| Compound | Symmetry | Case | Functional | Result |
|---|---|---|---|---|
| CsCuScTe3 | P21/m | - | r2SCAN+rVV10 | ħω_p 2.28 eV; rms band velocity at the Fermi level 4.43 ×10⁵ m/s; ρ·λ 45.1 ×10⁻¹⁶ Ω m²; lowest free-carrier plasma energy 0.15 eV; maximum plasma energy ħω_p 2.96 eV; resistivity × MFP along the best axis 26.8 ×10⁻¹⁶ Ω m² |
| Al2 Cu8 Ga1 | C2/m, monoclinic | - | DFT (r2SCAN) | distance between the nearest copper and aluminum atoms 2.50 Å; dNN(Cu–Cu) 2.53 Å; distance between the nearest copper and gallium atoms 2.54 Å |
| Li2 S7 Sb4 | P-1, triclinic | - | r2SCAN+rVV10 | occupation n_5s per Sb atom 1.8; occupied Sb 5s band center relative to the valence band maximum -8.38 eV; occupation n_5p per Sb atom 2.4; occupation n_3p per S atom 4.7; occupied S 3p band center relative to the valence band maximum -2.76 eV |
| Li3Cr2(PO4)2F2 | P-1 | - | r2SCAN+U | hull distance 36 meV atom⁻¹; volumetric mass density 3.25 g/cm^3 |
| TlMn(SeO4)2 | C2/m | - | DFT (r2SCAN) | electric field gradient (EFG) Vzz at selenium nuclei -7.11 ×10²¹ V/m²; ηQ(Se) 0.36 |
| K3LaNp2Te6 | C2/m | - | r2SCAN+rVV10 | m(Np) 3.86 μB |
| Co4 Sm3 Sn13 | Pm-3n, cubic | - | DFT (r2SCAN) | mean Bader effective charge QB of Sm 1.47 e; mean Bader effective charge QB of Co -0.56 e; mean Bader effective charge QB of Sn -0.17 e |
| Sc3TeSe | P21/m | - | DFT (r2SCAN) | mean Bader effective charge QB of Sc 1.10 e; mean Bader effective charge QB of Te -1.62 e; mean Bader effective charge QB of Se -1.69 e |
| Al1 Cr1 Ni6 | P4/mmm, tetragonal | - | DFT (r2SCAN) | mean Bader effective charge QB of Cr 0.87 e; mean Bader effective charge QB of Ni -0.48 e; mean Bader effective charge QB of Al 2.03 e |
| Ag3 Mg1 Sr2 | Fmmm, orthorhombic | - | DFT (r2SCAN) | electric field gradient (EFG) Vzz at magnesium nuclei 1.83 ×10²¹ V/m²; ηQ(Mg) 0.09; Mg quadrupolar coupling constant CQ (absolute value) 8.82 MHz; highest zero-field quadrupole resonance frequency of the Mg nuclei 2.64 MHz |
| Cu1 Mg4 Rh1 | I422, tetragonal | - | DFT (r2SCAN) | electric field gradient (EFG) Vzz at magnesium nuclei -2.52 ×10²¹ V/m²; ηQ(Mg) 0.37; Mg quadrupolar coupling constant CQ (absolute value) 12.1 MHz; highest zero-field quadrupole resonance frequency of the Mg nuclei 3.54 MHz; electric field gradient (EFG) Vzz at rhodium nuclei -7.71 ×10²¹ V/m²; ηQ(Rh) 0.00 |
| RbTl(SO4)2 | R32 | - | DFT (r2SCAN) | mh* (ab plane) 4.7 m0; c-axis hole effective mass 2.8 m0 |
| Ir1 Pd1 Ti2 | P4/mmm, tetragonal | 193Ir Mössbauer effect | DFT (r2SCAN) | iridium isomer shift referenced to metallic iridium 1.46 mm/s |
| Au6 Cr1 Pd2 | C2/m, monoclinic | - | DFT (r2SCAN) | total DOS at the Fermi energy calculated with SOC 0.38 per eV per atom |
| As1 Cl1 Co1 O2 | P21/m, monoclinic | - | r2SCAN+U | hull distance 88 meV atom⁻¹; volumetric mass density 4.53 g/cm^3 |
| Y5GeP4 | I4/m | - | DFT (r2SCAN) | C16 21.8 GPa |